First-principles data

According to SCAN, chalcopyrite CuGaSe2 (I-42d) has a theoretical E_gap of 0.47 eV. As measured, it has a band gap of 1.68 eV (chalcopyrite, 300 K).